Computed values

| Compound | Space group | System | Theory | Result |
|---|---|---|---|---|
| SrPd2GeP | I4mm | neutral P vacancy, 25-atom cell | GGA-PBEsol | density of states N(E) averaged over approximately E_F ± 0.4 eV 0.470 states/eV per atom |
| Ga3Al2N4P | Cm, no. 8 | neutral antisite P on the Ga sublattice (site 3 of 3), cell size N_atoms = 30 | HSE06 hybrid DFT | calculated maximum bandgap in the neighbourhood of the Fermi energy 1.515 eV; calculated energy separation between the highest filled and lowest empty states 1.515 eV |
| MgCd2Zn3S6 | P3m1, no. 156 | - | r2SCAN meta-GGA | unit-cell edge length a 3.944 Å; lattice parameter c 19.53 Å |
| Ca3Ag6Sn4Si2 | C2/m, no. 12 | - | PET-MAD-S 1.6 (machine-learned potential) | formation enthalpy -0.28 eV per atom |